DFT results

At the ωB97X-D3(BJ) level, the gas-phase protolysis Mo(OH)2Cl3 + H2O → Mo(OH)3Cl2 + HCl shows a length of the reacting Mo–Cl bond in the first reactant of 2.38 angstrom, a Mayer bond order of the reacting Mo-Cl bond in the first reactant of 0.91, a q(Mo) (Hirshfeld, reactant 1) of 0.81 e, a r(H-O) for the reacting bond of reactant 2 of 0.96 angstrom and a H–O Mayer bond order in the second reactant (reacting bond) of 1.00.

At the ωB97X-D3(BJ) level, the reactant complex (RC) for the ligand-exchange reaction MoH₂Cl₃ + AlH₃ → MoH₃Cl₂ + AlH₂Cl in the gas phase (doublet) shows a molybdenum–chlorine distance for the bond that the reaction cleaves of 2.27 angstrom, a molybdenum-chlorine bond order from Mayer analysis for the bond that the reaction breaks of 1.12, an aluminum–hydrogen distance for the bond that the reaction cleaves of 1.81 angstrom, an aluminum-hydrogen bond order from Mayer analysis for the bond that the reaction breaks of 0.31, a Mo-H bond distance (bond that forms during the reaction) of 1.73 angstrom and a bond order (Mayer) of the Mo–H bond formed on going from reactants to products of 0.62.